| crystal | space group | system | functional | result |
|---|---|---|---|---|
| HfTaPt<sub>6</sub> | P6<sub>3</sub>/mmc | wavelength: 555, thickness: 200 | DFT-PBEsol | b* color value (+ yellow, − blue) -6; C*<sub>ab</sub> 6; solar absorptance of a flat surface 44 %; daylight transmittance at a film thickness of 200 nm 0.00 %; width of the photon-energy interval showing hyperbolic behaviour 0.00 eV; 555 nm reflectivity contrast between light polarizations 2 points |
| Heusler ErAu<sub>2</sub>In | - | wavelength: 350, thickness: 10 | DFT-PBEsol | b* color value (+ yellow, − blue) 21; C*<sub>ab</sub> 21; solar absorptance of a flat surface 28 %; daylight transmittance at a film thickness of 10 nm 39 %; width of the photon-energy interval showing hyperbolic behaviour 0.00 eV; 350 nm reflectivity contrast between light polarizations 0 points |
| Ag<sub>3</sub>TeSe<sub>4</sub> | Cmmm | wavelength: 633, thickness: 10 | DFT-PBEsol | b* color value (+ yellow, − blue) 6; C*<sub>ab</sub> 6; solar absorptance of a flat surface 31 %; daylight transmittance at a film thickness of 10 nm 24 %; width of the photon-energy interval showing hyperbolic behaviour 0.00 eV; 633 nm reflectivity contrast between light polarizations 7 points |
| La<sub>2</sub>YIr | Pnma | wavelength: 633, thickness: 10 | DFT-PBEsol | b* color value (+ yellow, − blue) 6; C*<sub>ab</sub> 7; solar absorptance of a flat surface 37 %; daylight transmittance at a film thickness of 10 nm 29 %; width of the photon-energy interval showing hyperbolic behaviour 0.00 eV; 633 nm reflectivity contrast between light polarizations 2 points |
| CoPt<sub>2</sub>Al<sub>4</sub> | R-3m | wavelength: 633, thickness: 10 | DFT-PBEsol | b* color value (+ yellow, − blue) 6; C*<sub>ab</sub> 8; solar absorptance of a flat surface 42 %; daylight transmittance at a film thickness of 10 nm 25 %; width of the photon-energy interval showing hyperbolic behaviour 0.00 eV; 633 nm reflectivity contrast between light polarizations 2 points |
| ScTiAs | P4/nmm | wavelength: 633, thickness: 10 | DFT-PBEsol | b* color value (+ yellow, − blue) -3; C*<sub>ab</sub> 5; solar absorptance of a flat surface 50 %; daylight transmittance at a film thickness of 10 nm 29 %; width of the photon-energy interval showing hyperbolic behaviour 0.00 eV; 633 nm reflectivity contrast between light polarizations 4 points |
| Mn6AlSi | C2/m | wavelength: 633, thickness: 10 | DFT-r2SCAN | b* color value (+ yellow, − blue) 2; C*<sub>ab</sub> 2; solar absorptance of a flat surface 43 %; daylight transmittance at a film thickness of 10 nm 20 %; width of the photon-energy interval showing hyperbolic behaviour 0.00 eV; 633 nm reflectivity contrast between light polarizations 4 points |
| AuSb2 | Pa-3 | wavelength: 633, thickness: 10 | DFT-r2SCAN | b* color value (+ yellow, − blue) -2; C*<sub>ab</sub> 3; solar absorptance of a flat surface 36 %; daylight transmittance at a film thickness of 10 nm 14 %; width of the photon-energy interval showing hyperbolic behaviour 0.00 eV; 633 nm reflectivity contrast between light polarizations 0 points |